{"formula": "the reaction MoOCl4* + B* → MoOCl3* + BCl* on Mo(110)", "xc": "rev-vdW-DF2", "remark": "the barrier may be far too high, as the path may not begin at the reactant's lowest pose", "Mo–Cl distance in the transition state, breaking bond [Å]": 2.77, "d(Cl–B) at the transition state for the incipient bond [Å]": 2.19, "magnitude of the imaginary vibrational wavenumber at the saddle point, slab kept rigid [cm⁻¹]": 216, "net adsorbate charge at the transition state from Bader analysis [e]": -2.57, "ΔZPE‡ (forward) [eV]": -0.02}
{"formula": "the reaction MoO(NH)Cl4* → MoO(NH)Cl3* + Cl* on Mo/N-terminated β-Mo2N(001)", "xc": "rev-vdW-DF2", "Mo–Cl distance in the transition state, breaking bond [Å]": 2.95, "magnitude of the imaginary vibrational wavenumber at the saddle point, slab kept rigid [cm⁻¹]": 23, "net adsorbate charge at the transition state from Bader analysis [e]": -2.49, "ΔZPE‡ (forward) [eV]": -0.01}